compound; space group; case; method; remark; result
InGa2AlAs4; Amm2; -3% uniaxial strain along [100], other dimensions held; PET-OMat-S (machine-learned potential); -; lowest q = 0 optical phonon frequency ν_opt (minus sign if imaginary) 30.99 cm⁻¹
Hf3Si3N8; R-3m; -; HISS+SOC; -; conduction-band effective mass 0.49 m0
Ra2SrCaBr8; #12; -; GGA-PBEsol; -; conduction-band effective mass 0.30 m0
SrMg2InSn; #107; +5.4% shear strain between [110] and [001]; MS1; -; "density of states within about 0.2 eV of the Fermi energy 0.266 states/eV per atom; elastic strain energy 8.256 meV/atom; shear stress component 1.716 GPa"
TaNbAs4; #8; -1.5% uniaxial strain along [001]; HSE; -; calculated energy band gap 0.0 eV
Sc2TiGeC; P4/mmm; -; GGA-PBEsol; -; "density of states within about 0.2 eV of the Fermi energy 0.661 states/eV per atom; Hill shear modulus 91.16 GPa; aggregate Young's modulus Y (VRH) 220.8 GPa; elastic constant C11 275.5 GPa; elastic constant C12 34.07 GPa; elastic constant C13 53.46 GPa"
CuAl2Se3Cl; Cm; -; GGA-PBEsol; doubtful; static k value 8
Y3Ru2Ag; #123; -; r²SCAN; -; volume 21 Å³/atom
MgZnTe2; #122; -; GGA-PBEsol; -; static k value 10
K2MoBr6; #148; -; r²SCAN; -; "density of states within about 0.2 eV of the Fermi energy 0.561 states/eV per atom; spin polarisation near the Fermi level 100 %; largest atomic spin magnetic moment 1.703 Bohr magnetons"
V4CN3; P2/m; -; MACE-MPA-0 (machine-learned potential); -; heat of formation -0.9 eV per atom
ZnV2O6; Amm2; -; WC; -; conduction-band effective mass 1.55 m0
Nb2InC; #160; -; r²SCAN; -; resistivity ρ at 300 K 23 μΩ cm
Ta2Co; #140; +1% biaxial strain in the (110) plane; r²SCAN; -; lowest q = 0 optical phonon frequency ν_opt (minus sign if imaginary) 90.47 cm⁻¹
K2MgTe2; #72; -; r²SCAN; -; calculated minimum direct band gap 3.132 eV
LuInS2; #194; on the lattice of ScInS2; LC-ωPBE; -; calculated minimum direct band gap 6.242 eV
AuBO2; #15; -; LDA; doubtful: it relaxed to a cell whose proportions differ from the given one's by over 8%; hole eff. mass (directional harmonic avg.) 1.591 m0
MgWPd6; #123; -; EAM (force field); -; "Hill shear modulus 31.07 GPa; aggregate Young's modulus Y (VRH) 86.44 GPa; elastic constant C11 152.6 GPa; elastic constant C12 115.8 GPa; elastic constant C13 125.1 GPa; elastic constant C33 154.7 GPa"
CuAu-ordered GaAlN2; -; at 12 GPa; LDA; -; conduction-band effective mass 0.37 m0
SrAgSn; #194; -; GGA-PBEsol; doubtful; density of states within about 0.2 eV of the Fermi energy 0.709 states/eV per atom
LaPdZn2Al; #44; -; GGA-PBEsol; -; heat of formation -0.5 eV per atom
Ca2AuGa3; #8; -2.4% uniaxial strain along [001], other dimensions held; MACE-MPA-0 (machine-learned potential); without LO-TO splitting; maximum zone-center phonon frequency (no LO-TO splitting) 182 cm⁻¹
MnRuNiAl; #216; +1.5% uniaxial strain along [001]; HSE; without LO-TO splitting; maximum zone-center phonon frequency (no LO-TO splitting) 302 cm⁻¹
Au6Cu; #123; -; GGA-PBEsol; -; resistivity ρ at 300 K 6 μΩ cm